## TaPd6Al (P4/mmm), Ag-for-Pd substitution (Ag_{Pd}) (next to 4 Al and 8 Pd), 1 in 24
HSE06 hybrid DFT results
density of states within about 0.4 eV of the Fermi level: 0.264 states/eV per atom